DFT (r2SCAN) gives wurtzite-derived beryllium silicon nitride an ε∞ (r2SCAN) of 4.27.

DFT (r2SCAN) predicts that GaSeBr [Pnnm] has an ε∞ (r2SCAN) of 4.94.